According to DFT-PBEsol, chalcopyrite CuBSe2 [I-42d] (-3% uniaxial strain along [110]) has a lowest optical phonon at the zone centre (negative if imaginary) of 75.42 cm⁻¹, a mean electronic relative permittivity of 10.05 and a long-wavelength refractive index (mean over directions) of 3.170.
According to vdW-DF2, ordered In0.8Ga0.2As [Imm2] (-3% [100] uniaxial strain) has a lowest optical phonon at the zone centre (negative if imaginary) of 35.86 cm⁻¹.
According to r2SCAN+D3(BJ), Mo3S6Te2Ti [P3m1] (-1.5% isotropic strain within the (0001) plane) has a lowest optical phonon at the zone centre (negative if imaginary) of 18.51 cm⁻¹.
According to PET-MAD-S 1.6 (machine-learned potential), S2SbSc [P1] (remark: doubtful) has a lowest optical phonon at the zone centre (negative if imaginary) of 36.95 cm⁻¹.
At the DFT-HSE06 level, NiPY [P6_3/mmc] shows a lowest optical phonon at the zone centre (negative if imaginary) of 126.9 cm⁻¹.
According to rVV10, Sn3S5Se [P31m] (+0.75% biaxial strain in the (0001) plane) has a lowest optical phonon at the zone centre (negative if imaginary) of 61.13 cm⁻¹.
At the DFT-r2SCAN level, O2Y [P-1] shows a lowest optical phonon at the zone centre (negative if imaginary) of 72.82 cm⁻¹.
At the MACE-MPA-0 (machine-learned potential) level, AlLuOY2 [P4/mmm] (at 10 GPa) shows a lowest optical phonon at the zone centre (negative if imaginary) of 97.08 cm⁻¹.
According to DFT-r2SCAN, ordered MgS0.8Te0.2 [I-4m2] has a lowest optical phonon at the zone centre (negative if imaginary) of 54.20 cm⁻¹, a mean electronic relative permittivity of 4.082, a long-wavelength refractive index (mean over directions) of 2.020 and a birefringence (extraordinary less ordinary index) of -0.004.
At the DFT-PBEsol level, CGe2Pt3Zr3 [I-4m2] shows a lowest optical phonon at the zone centre (negative if imaginary) of 54.30 cm⁻¹.
According to DFT-PBEsol, In2GaAsPSb [Cm] (+2.25% shear strain between [100] and [010]) has a lowest optical phonon at the zone centre (negative if imaginary) of 45.54 cm⁻¹.
According to PET-OMat-S (machine-learned potential), FeMn2Pt [P4/mmm] has a lowest optical phonon at the zone centre (negative if imaginary) of 109.8 cm⁻¹.